First-principles data

We ran ωB97X-D3(BJ) on gaseous Si(NCO)⁺ (singlet, cation of: (isocyanato)silicon) and found that its Si-N distance is 1.616 Å.
We ran optB88-vdW//rev-vdW-DF2 on the reaction N2* → 2 N* on Hf/N-terminated HfN(100) (remark: the same calculation in rev-vdW-DF2 missed its lab check; the program warned about an electronic state; a much lower path may exist; an earlier saddle may be higher) and found that its activation barrier from the adsorbed reactant is 2.57 eV and its energy of the transition state relative to the gas-phase reactant is 1.82 eV.
When (cyclopentadienyl)tris(dimethylamido)hafnium adsorbed on a full inhibitor layer of acetylacetone (enol) (bound by Hacac + NH2* → C5H7O2* + NH3; 3.4 per nm²), less one molecule per cell, on amorphous Si₃N₄, surface groups: 4.3 NH₂/nm² + 4.3 NH/nm² (surface cell area 1.16 nm²) is calculated with transition-state theory on r²SCAN+rVV10 (remark: not checked against measurements; one patch of a glass that a learned potential made; the slab has a lower form; with estimated vibrations), the Arrhenius activation energy of molecular desorption (250 °C) is 0.80 eV, the log10 of the prefactor of molecular desorption in s⁻¹ (250 °C) is 19.1, the log10 of the rate constant of molecular desorption in s⁻¹ (150 °C) is 9.6, the log10 of the rate constant of molecular desorption in s⁻¹ (250 °C) is 11.4 and the log10 of the rate constant of molecular desorption in s⁻¹ (350 °C) is 12.7.
We ran r²SCAN+rVV10//rev-vdW-DF2 on the reaction SiHI* → SiI* + H* on Ru/Si-terminated CsCl-type RuSi(110) (remark: not checked against measurements) and found that its reaction energy (each species adsorbed separately) is -0.03 eV.
We ran HSE06 ΔSCF on r²SCAN+rVV10 geometries on a C atom (in C6H17N2OZr; bonded to 2 H, N and C; one of 2 alike) of the adsorbed product of the step O-Zr(NEtMe)3* + H2O → O-Zr(NEtMe)2(OH)* + HNEtMe (earlier: Zr(NEtMe)4 binds at O-H and loses NEtMe as HNEtMe) on OH-terminated α-cristobalite SiO₂(101) bearing 4.9 single Si–OH groups per square nanometer (θ = 0.61 nm⁻²) (remark: not checked against measurements; the product may have lower forms) and found that its core-level C 1s binding-energy shift (relative to C bonded to 2 H, N and C in gaseous Zr(NEtMe)4) is -0.16 eV.
We ran DFT (r2SCAN) on Fᵢ-Hᵢ in bixbyite In₂O₃ (#206) (charge 0, C1 symmetry, atom: the defect's F, with 3 In and 3 O as neighbours) and found that its on-site force constant (stiffest axis, with all other atoms held) is 17.4 eV/Å², its on-site force constant (middle axis, with all other atoms held) is 6.68 eV/Å² and its on-site force constant (softest axis, with all other atoms held) is 2.00 eV/Å².
When the N-O pair (both atoms off-center substitutionals on Ni sites) in NiAl (#221) (CsCl-type, 108-site supercell, N–O distance 2.43 Å, lattice-site separation 2.86 Å, 2 shared host neighbors, N coordinated to 1 Ni and 4 Al, O to 4 Al) is calculated with RPBE on rescaled r²SCAN geometries (remark: not checked against measurements; may include binding to the vacancies beside the guests; the interaction reaches far, so further shells and periodic images may matter), the binding energy (positive if they attract) is 0.601 eV.
We ran DFT (r2SCAN) on cobalt interstitial migration in 4H-SiC (path: the lowest for long-range travel within one plane, charge 0) (remark: the supercell may bias an open shell's anisotropy; a doubtful electronic state; not checked against measurements) and found that its migration barrier at a hydrostatic volume change of -1.5% is 1.986 eV, its migration barrier at a hydrostatic volume change of +1.5% is 1.730 eV, its migration barrier at +2% biaxial strain in the (001) plane is 1.464 eV, its migration barrier at -1% strain under uniaxial stress along [100] in the most favourable orientation is 1.833 eV and its migration barrier at +1% strain under uniaxial stress along [100] in the most favourable orientation is 1.726 eV.